First-principles data

O8 V3 W1 (P2/m, #10) / DFT-PBEsol / magnetic moment: 0.3 μB per atom
C1 Cr1 N2 V2 (Fmmm, #69) / DFT-HSE06 / magnetic moment: 0.2 μB per atom
Ni1 O6 S1 Sr2 (I4/m, #87) / DFT-PBEsol / magnetic moment: 0.2 μB per atom
Mn2 Rh1 Se4 (C2/m, #12), spins 120° spiral / DFT-HSE06 / magnetic moment: 0.0 μB per atom
DyIBr (P21/m) / HSE06+D3(BJ) / magnetic moment: 1.3 μB per atom
Se4 V1 Zn2 (I-4, #82), +2.4% biaxial strain in the (001) plane / DFT-HSE06 / magnetic moment: 0.1 μB per atom
C4H12Br4FeP (F-43m), -1% biaxial strain in the (001) plane / rVV10 / magnetic moment: 0.2 μB per atom
Mn2GeCl6 (C2/m), spins up-up-down-down / rVV10 / magnetic moment: 0.0 μB per atom
Ba1 Ir1 O6 Si1 (P312, #149), +6.75% shear strain between [0001] and [11-20] / DFT (LDA) / magnetic moment: 0.1 μB per atom
CrC (Fm-3m), -3% biaxial strain in the (001) plane, other dimensions held / DFT (LDA) / magnetic moment: 0.0 μB per atom
ordered VPtSe3.5Te0.5 (P3m1, #156), spins ferromagnetic / vdW-DF2 / magnetic moment: 0.2 μB per atom
Be5 Fe1 (F-43m, #216), +1.5% uniaxial strain along [001] / optB88-vdW+SOC / magnetic moment: 0.2 μB per atom
Fe2 Ni7 (P-31m, #162) / DFT-PBEsol / magnetic moment: 1.1 μB per atom
Fe4 V3 (I4/mmm, #139), -2% biaxial strain in the (001) plane / DFT-PBEsol (remark: doubtful) / magnetic moment: 0.8 μB per atom
Ge1 N1 Nd3 (Pm-3m, #221) / DFT-PBEsol / magnetic moment: 2.2 μB per atom
Co2 Ge2 Ni1 Ru1 (P3m1, #156), on the lattice of RuCo2NiSi2 / DFT (LDA) / magnetic moment: 0.1 μB per atom